Calculated properties

Crystal	Symmetry	Case	Functional	Remark	Result
CsRbKIrBr6	F-43m	-	PBEsol	-	mh* (harmonic average over directions) 2.337 mₑ; shear modulus (VRH average) 5.16 GPa; VRH Young's modulus 14.13 GPa; highest Γ-point phonon frequency of the simulation cell 231.1 cm⁻¹; νH 0.370
Ga3Al2Bi3Sb2	C2	-	r2SCAN	without LO-TO splitting	top zone-centre optical mode 296 cm⁻¹
BaCa4Mg	P4/mmm	-	r2SCAN	-	computed energy band gap 0.00 eV
HfMoSi2C4	P3m1	biaxial ε∥ = +2%, (0001) plane	SevenNet-l3i5 (machine-learned potential)	-	E_strain 11.87 meV atom⁻¹; average in-plane normal stress (+ tensile, − compressive) 7.268 GPa
ZrPd2P2	P-3m1	-	HSE06	-	formation energy -0.96 eV atom⁻¹
Ba3Sc2ZrS7O2	C2/m	-	MACE-MPA-0 (machine-learned potential)	-	formation energy -2.08 eV atom⁻¹
Ga3AlN4	R3m	-1.6% strain applied along the [11-20] axis	HSE06	-	a 3.158 Å; cell parameter along the c axis 31.00 Å; mass density 5.496 g/cc; mean nearest-neighbour distance 1.915 Å; shortest bond length from Ga to its first coordination sphere 1.929 Å; longest Ga bond length in the first coordination shell 1.957 Å
SrCaGe	F-43m	-	PBEsol	-	formation energy -0.56 eV atom⁻¹
B2 VRu	Pm-3m	-	PBEsol+DMFT	-	maximum long-time d-shell magnetic moment in the paramagnetic phase 0.433 μ_B; largest instantaneous d-electron local moment 1.888 μ_B; quasiparticle mass enhancement factor m*/mb 1.373
alpha-zirconium monosilicide	Pnma	-	HSE06	-	density of states within about 0.2 eV of the Fermi energy 0.186 states/eV per atom
Ba2ScAsO6	Fm-3m	-	PET-OMat-S (machine-learned potential)	without LO-TO splitting	top zone-centre optical mode 674 cm⁻¹
TiCrSn2O8	Immm	-	PBEsol	without LO-TO splitting	top zone-centre optical mode 770 cm⁻¹
BaSnSb2O8	P-3m1	-	r2SCAN+D3(BJ)-ATM	-	atomic volume 17.6 Å3/atom
SrCaPt3Zn	R3m	at 20 GPa	r2SCAN	-	relative volume change -12.05 %
InGaSeTe	P3m1	biaxial ε∥ = -0.5%, (0001) plane	MACE-MPA-0+D3(BJ) (machine-learned potential)	-	E_strain 0.351 meV atom⁻¹; average in-plane normal stress (+ tensile, − compressive) -0.381 GPa
SrCdH2O2F2	Pm	-	r2SCAN	-	minimum optical phonon frequency ω_min at the Γ point (imaginary modes negative) 65.56 cm⁻¹; mean high-frequency relative permittivity 2.549; n∞ (orientational average) 1.596